First-principles data

According to PW91, beta-NiMn (-4.5% axial strain in the [111] direction) has an electronic density of states near the Fermi level (within about 0.2 eV) of 0.789 states/eV per atom, a ⟨v_F⟩ of 3.339 10⁵ m/s, a spin polarisation in the vicinity of the Fermi level of -61.75 % and a highest spin magnetic moment among all atomic sites of 3.327 μB.
According to PBEsol, orthorhombic Hf₄TiC₅ (space group Immm, #71) has an electronic density of states near the Fermi level (within about 0.2 eV) of 0.143 states/eV per atom.
At the PBEsol level, calcite-type vanadium(III) borate (+1% isotropic strain within the (0001) plane) shows an electronic density of states near the Fermi level (within about 0.2 eV) of 0.410 states/eV per atom, a spin polarisation in the vicinity of the Fermi level of 100 %, a highest spin magnetic moment among all atomic sites of 1.904 μB, a strain energy E_s of 2.236 meV per atom and a direction-averaged in-plane stress σ_ip (positive for tension) of 4.072 GPa.
According to PBEsol, Cs2NaMnF6 (space group Fm-3m) has an electronic density of states near the Fermi level (within about 0.2 eV) of 0.499 states/eV per atom, a spin polarisation in the vicinity of the Fermi level of 100 % and a highest spin magnetic moment among all atomic sites of 3.613 μB.